According to ωB97M-V/SMD//B3LYP-D4 with no outer waters, [WO(C6H4O2)(C6H5O2)2] in water (distorted octahedral, singlet, ligand bound by 4 phenolic O and 1 phenolic OH, protonated at coordinated phenolic O and phenolic O; ligand, in any protonation state: catecholate) has an intrinsic atomic orbital charge on W of 2.10 e, a mean intrinsic atomic orbital charge per C6H5O2 ligand of -0.31 e, an intrinsic atomic orbital charge on the C6H4O2 ligand of -0.88 e, an intrinsic atomic orbital charge on the oxo ligand of -0.60 e and an intrinsic atomic orbital charge on the most positive H of 0.449 e.